| Crystal | Space group | System | Method | Remark | Result |
|---|---|---|---|---|---|
| La6PtSe5 | C2/m, No. 12 | Hf(La) center (site 1 of 2), on 1 of 18 sublattice sites | mTASK | - | N(E) within ~0.4 eV of E_F 0.462 states/eV per atom |
| YPd6Sb4 | P-6m2, No. 187 | - | PBEsol | - | N(E) within ~0.4 eV of E_F 0.441 states/eV per atom |
| RhNi3Al4 | P4/mmm, No. 123 | Pd(Rh) center, on 1 of 4 sublattice sites | OFR2 | - | N(E) within ~0.4 eV of E_F 0.436 states/eV per atom |
| Au4Ga3Sn3 | P3m1 | - | HSE06 | doubtful | N(E) within ~0.4 eV of E_F 0.305 states/eV per atom |
| Pd6SnAs | C2/m | - | SCAN+rVV10 | - | N(E) within ~0.4 eV of E_F 0.497 states/eV per atom |
| TiPtSi2 | Pmn21 | - | HSE12s | - | N(E) within ~0.4 eV of E_F 0.338 states/eV per atom |
| A15 Nb3Ge | Pm-3n, No. 223 | Rh(Ge) center, Rh doping level: 25% | HSE06 | - | N(E) within ~0.4 eV of E_F 0.747 states/eV per atom |
| Ca2RhPt3 | R-3m, No. 166 | H(i) (q = 0) center, periodic cell with 24 atoms | r2SCAN | - | N(E) within ~0.4 eV of E_F 0.503 states/eV per atom |
| CaC6 | P6_3/mmc, No. 194 | - | LDA | - | N(E) within ~0.4 eV of E_F 0.213 states/eV per atom |
| Ti5V7 | P-3m1, No. 164 | - | HSE12s | - | N(E) within ~0.4 eV of E_F 1.620 states/eV per atom |
| Y4AuAg3 | P4/mmm, No. 123 | - | r2SCAN | - | N(E) within ~0.4 eV of E_F 0.664 states/eV per atom |
| MgCu2SnSe4 | P-42m | - | PBEsol | doubtful: the average over energy may be far from the value at the Fermi level itself, and can even change the other way | N(E) within ~0.4 eV of E_F 0.213 states/eV per atom |
| Fe2Pt5Ni3 | P4/mmm, No. 123 | - | HSE06 | - | N(E) within ~0.4 eV of E_F 0.389 states/eV per atom; spin polarization around the Fermi energy -45.17 %; largest local spin magnetic moment μ_spin 3.543 μ_B |
| W2Mo2GeSi7 | P4mm, No. 99 | W(Mo) (q = 0) center (next to 1 Ge and 9 Si), periodic cell with 48 atoms | r2SCAN+SOC | - | N(E) within ~0.4 eV of E_F 0.115 states/eV per atom |
| MnFePt2Ni8 | C2/m, No. 12 | - | PBEsol | - | N(E) within ~0.4 eV of E_F 1.128 states/eV per atom; spin polarization around the Fermi energy -38.03 %; arithmetic mean of the Voigt and Reuss shear moduli 106.2 GPa; E_VRH 275.5 GPa; highest zone-center phonon frequency of the computed cell 285.4 1/cm; largest local spin magnetic moment μ_spin 3.247 μ_B |
| AgCu3In | P-1, No. 2 | V(Cu) (q = 0) center (site 1 of 4), periodic cell with 30 atoms | r2SCAN | - | N(E) within ~0.4 eV of E_F 0.295 states/eV per atom |
| Sr2Zn6In | P-3m1 | - | SCAN+rVV10 | - | N(E) within ~0.4 eV of E_F 0.410 states/eV per atom |
| Y2Co2Zn | P4/mbm, No. 127 | Ag(Zn) center, on 1 of 6 sublattice sites | HSE06 | - | N(E) within ~0.4 eV of E_F 0.533 states/eV per atom |
| Ti4TaAl2C3 | R3m, No. 160 | - | HSE06 | - | N(E) within ~0.4 eV of E_F 0.255 states/eV per atom |
| LaNiO3 | R-3c, No. 167 | Fe(Ni) center, on 1 of 8 sublattice sites | r2SCAN | doubtful: the cells may be in different spin or electronic states, so their differences needn't come from the stated change | N(E) within ~0.4 eV of E_F 0.119 states/eV per atom |
| MoPd12 | Im-3, No. 204 | Mo(i) (q = 0) center, periodic cell with 26 atoms | HSE06 | - | N(E) within ~0.4 eV of E_F 0.630 states/eV per atom |
| LaNiGa | P6_3/mmc, No. 194 | - | HSE12 | - | N(E) within ~0.4 eV of E_F 0.690 states/eV per atom |
| AuNiBi | F-43m, No. 216 | - | LAK | - | N(E) within ~0.4 eV of E_F 0.480 states/eV per atom |
| TiSnNbS6 | Cm, No. 8 | Bi(Sn) center, Bi doping level: 16.7% | HSE06+D3(BJ) | - | N(E) within ~0.4 eV of E_F 0.221 states/eV per atom |
| Ca2Pt3PdAl4 | P-4m2, No. 115 | - | r2SCAN | - | N(E) within ~0.4 eV of E_F 0.460 states/eV per atom |
| B1 InP | - | Sb(P) center, on 1 of 16 sublattice sites | HSE06 | - | N(E) within ~0.4 eV of E_F 0.395 states/eV per atom |
| Mn2Zn5Ga | Pbam, No. 55 | V(Mn) (q = 0) center, periodic cell with 32 atoms | LDA | - | N(E) within ~0.4 eV of E_F 0.507 states/eV per atom; spin polarization around the Fermi energy -17.72 %; net magnetic moment of the simulation cell (spin only) 17.3 μ_B; largest local spin magnetic moment μ_spin 2.905 μ_B |
| Pt3Pd5 | R-3m, No. 166 | Au(Pd) center (site 3 of 3), on 1 of 20 sublattice sites | PBEsol | - | N(E) within ~0.4 eV of E_F 1.592 states/eV per atom |
| ScTi3As2 | I4mm, No. 107 | As(Ti) (q = 0) center (5-fold site), periodic cell with 30 atoms | r2SCAN | - | N(E) within ~0.4 eV of E_F 0.802 states/eV per atom |
| NbCo3Ni3Al | Amm2, No. 38 | Ni(Al) (q = 0) center, periodic cell with 32 atoms | HSE06 | - | N(E) within ~0.4 eV of E_F 0.339 states/eV per atom; spin polarization around the Fermi energy -12.75 %; net magnetic moment of the simulation cell (spin only) 21.79 μ_B; largest local spin magnetic moment μ_spin 1.845 μ_B |
| Y2Au2Sn | P4_2/mnm, No. 136 | - | HSE03 | - | N(E) within ~0.4 eV of E_F 0.386 states/eV per atom |
| Y4GaAsS2 | P2/m, No. 10 | Cl(S) center (site 2 of 2), on 1 of 8 sublattice sites | r2SCAN | - | N(E) within ~0.4 eV of E_F 0.276 states/eV per atom |